Crystal & Space group & Theory & Result \\
\hline
CrMnAs & F-43m & r2SCAN meta-GGA & shortest Cr–Mn distance 2.52 angstrom; shortest Mn–As distance 2.52 angstrom \\
Ba3In7Ga4 & C2/m & r2SCAN meta-GGA & shortest In–Ga distance 2.82 angstrom; shortest Ba–Ga distance 3.42 angstrom \\
double perovskite Gd2MgTiO6 & - & r2SCAN meta-GGA & shortest Ti–O distance 1.95 angstrom; shortest Mg–O distance 2.06 angstrom; shortest Gd–O distance 2.27 angstrom \\
BaPdAuGaSn & P4/nmm & r2SCAN meta-GGA & shortest Au–Ga distance 2.66 angstrom; shortest Pd–Sn distance 2.67 angstrom; shortest Ba–Ga distance 3.53 angstrom \\
CsAuAmSe3 & Cmcm & r²SCAN+rVV10 & shortest Au–Se distance 2.53 angstrom; shortest Am–Se distance 2.85 angstrom; shortest Cs–Se distance 3.60 angstrom \\
BaFe2Si2 & I4/mmm & r2SCAN meta-GGA & shortest Fe–Si distance 2.31 angstrom; shortest Ba–Si distance 3.53 angstrom \\
Sr8Ag2In & C2/m & r2SCAN meta-GGA & shortest Sr–Ag distance 3.32 angstrom; shortest Sr–In distance 3.54 angstrom \\
Sr3NiNb2O9 (strontium nickel niobate) & P-3m1 & r²SCAN+U & shortest Nb–O distance 1.91 angstrom; shortest Ni–O distance 2.04 angstrom; shortest Sr–O distance 2.81 angstrom \\
Mg2AgZn16 & R3m & r2SCAN meta-GGA & nearest-neighbour spacing d(Zn–Zn) 2.52 angstrom; shortest Ag–Zn distance 2.72 angstrom; shortest Mg–Zn distance 3.03 angstrom \\
Ca3Au3Ga & C2/m & r2SCAN meta-GGA & shortest Au–Ga distance 2.55 angstrom; nearest-neighbour spacing d(Au–Au) 2.82 angstrom; shortest Ca–Au distance 3.08 angstrom \\
Cs5TaS4Br2 & Amm2 & r²SCAN+rVV10 & shortest Ta–S distance 2.27 angstrom; shortest Cs–S distance 3.38 angstrom; shortest Cs–Br distance 3.51 angstrom \\
ScMn4As2 & P42/mnm & r2SCAN meta-GGA & shortest Mn–As distance 2.46 angstrom; shortest Sc–As distance 2.86 angstrom \\